formula; space group; case; functional; result; lab value
KNa2Cu3P2; R-3m; -; HSEsol; average volume per atom 19.4 Å³/atom; -
tetragonal VCaHO2; P4/mmm; -; r²SCAN; magnetic moment per atom 0.00 Bohr magnetons per atom; -
orthorhombic FeSr2P2; Ibam; -; r²SCAN; "maximum local magnetic moment 3.11 μ_B; net magnetization 0.00 T; E(lowest non-FM order) − E(FM) -11.7 meV per magnetic atom"; -
tetragonal CoNa5O2S; P4/mmm; -; r²SCAN; "calculated density 2.39 g cm⁻³; decomposition energy (negative if stable) 6 meV atom⁻¹; cohesive energy per atom 3.34 eV atom⁻¹"; -
2H-TaLiS2; -; -; HSE; calculated VBM–CBM gap 1.15 eV; -
monoclinic AuCu2RbTe2; C2/m; -; r2SCAN+rVV10; "shear modulus μ 17 GPa; Young's modulus 44 GPa"; -
orthorhombic MgSeO3 (magnesium selenite); Pnma; -; GW (G₀W₀@r2SCAN); calculated VBM–CBM gap 6.79 eV; -
rhombohedral Ba2MgB2O6; R-3m; -; r²SCAN; high-frequency dielectric constant ε∞ (r2SCAN) 3.30; -
tetragonal RuCrSr2O6; I4/m; -; r²SCAN; "calculated density 6.02 g cm⁻³; decomposition energy (negative if stable) -48 meV atom⁻¹; cohesive energy per atom 5.47 eV atom⁻¹"; -
Sr2YRuO6; P21/c; -; r²SCAN; "maximum altermagnetic spin splitting 0.11 eV; average AM spin splitting 0.014 eV; altermagnetic (AM) stabilisation energy ΔE = min(E_non-AM) − min(EAM) 0.5 meV per magnetic atom"; -
tetragonal SnMnCa; P4/nmm; -; r²SCAN; bulk modulus B0 48 GPa; -
cubic AlMgSc2; Fm-3m; -; r²SCAN; average volume per atom 20.8 Å³/atom; -
vacancy-ordered double perovskite rubidium hexachlorozirconate; Fm-3m; -; r²SCAN; "calculated density 2.96 g cm⁻³; cohesive energy per atom 3.95 eV atom⁻¹"; density = 2.94 g/cm³ (298 K)
cubic Pa3As4; I-43d; -; r²SCAN; "calculated density 10.37 g cm⁻³; decomposition energy (negative if stable) -39 meV atom⁻¹; cohesive energy per atom 5.56 eV atom⁻¹; N(EF) 1.31 per eV per atom"; -
SrCaTc2O6; Pmc21; transition: Néel; r2SCAN fit to orders, mean field; mean-field Néel temperature T_N from energy mapping 1104 K; -
cubic Be4MnSi; F-43m; -; r²SCAN; "calculated density 3.84 g cm⁻³; cohesive energy per atom 3.94 eV atom⁻¹; N(EF) 0.42 per eV per atom"; -